Simulation summary

Compound, Symmetry, System, Functional, Remark, Substitution energy [eV]
Hf2Ni2Si3, "P21/m, #11", "As(Si) (3-fold site), 1 in 12", PET-MAD-S 1.6 (machine-learned potential), -, 0.7
RhTeBr, "P3m1, #156", "Mn(Rh), 1 in 9", HSE06 hybrid DFT, doubtful: it includes the strain energy of another functional's geometry, 0.1
HfTi2Al4, "I4/mmm, #139", "Pb(Al), 1 in 16", rev-vdW-DF2, -, 1.4
MgCd2O3, Cmc21, "Zn substituting for Cd, 1 in 12", HSE06 hybrid DFT, doubtful: it includes the strain energy of another functional's geometry, -0.9
TaMn2Ga, "P4/mmm, #123", "Zn(Ga), 1 in 8", r2SCAN meta-GGA, -, 0.5
Sn4S3Se2Te3, "Cm, #8", "Sb(Sn) (next to 3 S, 2 Se and 1 Te), 1 in 8", DFT (PBEsol), -, 0.7
Mg3ZnGe2O8, "R-3m, #166", "In(Ge), 1 in 4", MACE-MPA-0+D3(BJ) (machine-learned potential), -, 1.9
Y2IrSi2, "C2/m, #12", "Zn(Si) (next to 1 Ir, 1 Si and 7 Y), 1 in 12", r2SCAN meta-GGA, -, 1.0
Cr3Ni, "Pm-3n, #223", "Au(Ni), 1 in 8", r2SCAN+rVV10, -, 1.1
Sc2GaAl2N5, "R-3m, #166", "In(Ga), 1 in 4", AM05, doubtful: it includes the strain energy of another functional's geometry, 1.5
LaNbPO, "P4/nmm, #129", "S(O), 1 in 8", r2SCAN meta-GGA, doubtful, 4.3
Ca3NiGa3, "P-1, #2", "Pd(Ni), 1 in 4", BLYP, doubtful: it includes the strain energy of another functional's geometry, -0.9
Ba2TiRuO6, Cmmm, "K substituting for Ba, 1 in 6", DFT (PBEsol), doubtful, 3.1
CsCl-type YZn, -, "Ga(Zn), 1 in 16", DFT (PBEsol), -, -0.7
InGa5AlSb7, "Cm, #8", "Sn(Sb) (site 4 of 7), 1 in 21", mBEEF, doubtful: it includes the strain energy of another functional's geometry, 0.6
cubic Laves phase TiCo2, -, "Pb(Co), 1 in 16", r2SCAN meta-GGA, "doubtful: the cells may be in different spin or electronic states, so their differences needn't come from the stated change", -0.2
hexagonal Ni3N, -, "Sn(Ni), 1 in 18", r2SCAN meta-GGA, -, 1.7
CuInS2, "R3m, #160", "N(S) (next to 1 Cu and 3 In), 1 in 14", PBEsol+D3(BJ), doubtful: it includes the strain energy of another functional's geometry, 1.0
sulvanite-type Cu3VTe4, P-43m, "W substituting for V, 1 in 4", SevenNet-l3i5 (machine-learned potential), -, 1.4
D024 TiPd3, P63/mmc, "Mo substituting for Ti (site 2 of 2), 1 in 12", DFT (PBEsol), -, 3.1
α-Sn, "Fd-3m, #227", "Rh(Sn), 1 in 32", PBEsol+SOC, doubtful: it includes the strain energy of another functional's geometry, 1.0
Zr2WMoS8, Pmm2, "P substituting for S (next to 2 Mo and 1 Zr), 1 in 16", DFT-LDA, doubtful: it includes the strain energy of another functional's geometry, 1.9
SrCaAu2Sn2, "P-3m1, #164", "Ba(Sr), 1 in 6", DFT (PBEsol), -, 0.0
pseudobrookite MgTi2O5, -, "Ca(Ti), 1 in 12", HSE06 hybrid DFT, doubtful: it includes the strain energy of another functional's geometry, 7.5
WSTe, -, "In substituting for W (6-fold site) in a sheet, 1 in 12", r2SCAN meta-GGA, -, 2.9
ordered HfS1.5Se0.5, -, "Te(Se) in a sheet, 1 in 6", DFT (PBEsol), -, 0.9
Fe2Si3, "P-3m1, #164", "Ru(Fe), 1 in 18", r2SCAN+rVV10, -, -0.2
L12 TaCo3, -, "Ru(Ta), 1 in 8", HSE06 hybrid DFT, -, 3.9
NiAl, "I41/amd, #141", "Ga(Al), 1 in 18", HSE06 hybrid DFT, -, 0.4
CsCl-type ScPd, -, "Au(Pd), 1 in 16", r2SCAN meta-GGA, -, 0.1
Y6PdNi, Pmc21, "Ti substituting for Y (site 2 of 4), 1 in 24", r2SCAN meta-GGA, "doubtful: the cells may be in different spin or electronic states, so their differences needn't come from the stated change", 0.8
CdHg3ZnSe5, "Imm2, #44", "Bi(Se) (site 4 of 5), 1 in 15", r2SCAN+SOC, doubtful: it includes the strain energy of another functional's geometry, 2.1